When Ge on P's site in ZnSnP14 (space group Pnma) (site 8d at 0.02 0.58 0.85, in the growth that favours it most) is calculated with r²SCAN with HSE06 band edges (remark: further charges may be stable), the formation energy (EF = Eg/2) is 0.69 eV.

When I replacing Se in InGeSe (space group R-3m) (in the growth that favours it most) is calculated with r²SCAN+rVV10 with HSE06 band edges, the formation energy (EF = Eg/2) is 0.73 eV.

When a H monovacancy in kieserite (MgSO4·H2O) is calculated with r²SCAN with HSE06 band edges (remark: further charges may be stable), the E(0/1−) - E_VBM is 1.80 eV and the E_CBM - E(0/1−) is 5.87 eV.

When a H monovacancy in α-potassium hydrogen fluoride (space group I4/mcm) (in the growth that favours it most) is calculated with r²SCAN with HSE06 band edges, the formation energy (EF = Eg/2) is -0.04 eV.

We ran r2SCAN on IrY3 (space group Pnma) and found that its ΔHf is -0.60 eV/atom.

We ran r2SCAN on a neutral W monovacancy in MoW (space group Fd-3m) (W-rich) and found that its E_f is 3.39 eV.

When the (11-20) face of rhombohedral double perovskite lanthanum nickel manganese oxide (outermost layer O, subsurface O and O) is calculated with r²SCAN+U, the calculated electronic band gap of the surface is 1.31 eV.

We ran HSE06 on the (010) face of Cs2Ge2Se5 (space group C2/c) (outermost layer Se, subsurface 2 Se, from the bulk band edges) and found that its E_vac − E_CBM is 2.78 eV.

We ran r2SCAN on the (10-10) face of alpha-quartz germanium oxide (space group P3_121) (outermost layer Ge, subsurface O) and found that its surface energy per unit area is 1.78 J m⁻².

When F replacing Se in Zn2TeSe (space group Cm) (site 2a at 0.18 0 0.05) is calculated with r²SCAN+rVV10 with HSE06 band edges, the zero-phonon line for electron capture in charge state 0 is 1.24 eV, the lattice relaxation energy for electron capture by the 0 charge state is 0.85 eV, the mean phonon energy Eph for capture of an electron by the 0 charge state is 16 meV, the lower-bound Huang-Rhys factor for capture of an electron by the defect with charge 0 is 54.1 and the classical electron capture barrier ΔEb (initial charge 0) is 0.04 eV.

We ran r2SCAN on the (001) surface of LaRhPd (space group Imma) (ending in half a plane of La over 2 Pd and, on the other side, ending in half a plane of La over 2 Rh) and found that its mean surface excess energy per unit area is 1.25 J m⁻² and its mean tensile surface stress τ (in-plane average) is 1.7 N/m.

When As on Al's site in wurtzite AlN (space group P63mc) is calculated with r²SCAN with HSE06 band edges, the number of singly occupied orbitals in the +2 charge state is 0.00, the number of singly occupied orbitals in the 0 charge state is 0.00, the number of singly occupied orbitals in the -1 charge state is 1 and the number of singly occupied orbitals in the -2 charge state is 0.00.

When Fe replacing Sn in Sn2BeMgP4 (space group I-4) (site 2b at 0 0 0.5) is calculated with HSE06, the E(1+/0) - E_VBM is 0.07 eV, the E_CBM - E(1+/0) is 1.81 eV, the E(0/1−) - E_VBM is 0.46 eV, the E_CBM - E(0/1−) is 1.42 eV, the E(1−/2−) - E_VBM is 1.45 eV and the E_CBM - E(1−/2−) is 0.43 eV.

When Mg replacing Sc in Sc2Sr3O6 (space group I4/mmm) is calculated with r²SCAN with HSE06 band edges, the spectral width of the emission at room temperature (e⁻ capture, initial q = 0) is 0.63 eV.

When Pm replacing Ag in InZnAgTe3 (space group Cm) is calculated with r²SCAN+rVV10 with HSE06 band edges (remark: further charges may be stable), the zero-phonon line (ZPL) for hole capture at q = 0 is 0.62 eV, the E_rel (h⁺ capture at q = 0) is 0.48 eV, the ⟨ħω⟩ (h⁺ capture, initial q = 0) is 10 meV, the lower bound to the Huang-Rhys S factor for hole capture at a centre in charge state 0 is 50.2 and the crossing-point barrier for nonradiative multiphonon hole capture by the center in charge state 0 is 0.01 eV.

We ran r2SCAN on the (0001) face of C40 niobium digermanide (outermost layer NbGe2, subsurface NbGe2) and found that its electron work function is 4.31 eV.